Simulation summary

Within r²SCAN, the (01-12) surface of VCrAl in P3m1 is found to have a specific surface energy of 2.0 J m⁻².
The (11-1) surface of Cu2WS7 in Cm was studied in r²SCAN+D4 (remark: perhaps lowered by a distortion), where its specific surface energy equals 0.5 J m⁻².
Within r²SCAN+rVV10, a (0001)-oriented antimony telluride surface in #166 is found to have a specific surface energy of 0.2 J m⁻².
a (0 1 2)-oriented Be3P4Zn3 surface in #6 was studied in r²SCAN, where its specific surface energy equals 0.5 J m⁻².
Within r²SCAN+rVV10, the (1 1 0) face of naphthalene (C10H8) is found to have a specific surface energy of 0.1 J m⁻².
a (2 1 1)-oriented Mn4Si2Zr surface in #136 was studied in r²SCAN, where its specific surface energy equals 1.8 J m⁻².
Within r²SCAN+rVV10, a (3 3 1)-oriented HgInSbTe surface in #65 (remark: perhaps lowered by a distortion) is found to have a specific surface energy of 0.3 J m⁻².
Within r²SCAN, a (1 0 1)-oriented strontium fluoride surface in #129 is found to have a specific surface energy of 0.4 J m⁻². In experiments on SrF2 (fluorite, Fm-3m), the surface energy is 0.42 J/m² (controlled cleavage).
a (1 1 2)-oriented niobium oxyphosphate surface in #84 was studied in r²SCAN, where its specific surface energy equals 0.6 J m⁻².
a (1 1 0)-oriented manganese tellurite surface in #62 was studied in r²SCAN+U, where its specific surface energy equals 0.5 J m⁻².
Within PBEsol, a (20-21)-oriented Cu3In5La4 surface in #187 is found to have a specific surface energy of 0.9 J m⁻².
The (110) surface of Ni5Pt7 in P4/mmm was studied in r²SCAN, where its specific surface energy equals 2.1 J m⁻².
a (0 1 0)-oriented Cr6Ge6MgTi5 surface in #38 was studied in r²SCAN, where its specific surface energy equals 1.9 J m⁻².
Within r²SCAN, a (1 0 0)-oriented NdNiSb surface in #216 (non-spin-polarized) (remark: may be polar) is found to have a specific surface energy of 1.1 J m⁻².
a (1 0 0)-oriented CoH6Na2V surface in #225 was studied in r²SCAN+rVV10, where its specific surface energy equals 0.8 J m⁻².
The (0001) surface of HfFe9Ge4Si2Bi in R3m was studied in r²SCAN, where its specific surface energy equals 0.7 J m⁻².
Within PBEsol, a (0001)-oriented Al4Cr4NbV3 surface in #164 is found to have a specific surface energy of 2.5 J m⁻².
a (21-32)-oriented Hf2Ru3V surface in #164 was studied in r²SCAN, where its specific surface energy equals 2.5 J m⁻².
Within r²SCAN+rVV10, the (210) surface of Y4CoPd3Sb4 in P-43m is found to have a specific surface energy of 1.4 J m⁻².
Within r²SCAN, a (1 2 0)-oriented ordered In0.2Al0.8N surface in #82 is found to have a specific surface energy of 2.3 J m⁻².
a (2 1 0)-oriented CoFeSiTi surface in #216 was studied in r²SCAN, where its specific surface energy equals 2.6 J m⁻².
Within r²SCAN, a (1 0 2)-oriented Cr2O6YZr surface in #4 is found to have a specific surface energy of 1.1 J m⁻².
a (3-1-24)-oriented MnO13Te6 surface in #148 was studied in r²SCAN+U (remark: perhaps lowered by a distortion), where its specific surface energy equals 0.4 J m⁻².
Within r²SCAN, a (0 1 1)-oriented CrMn2S2Te surface in #72 is found to have a specific surface energy of 0.4 J m⁻².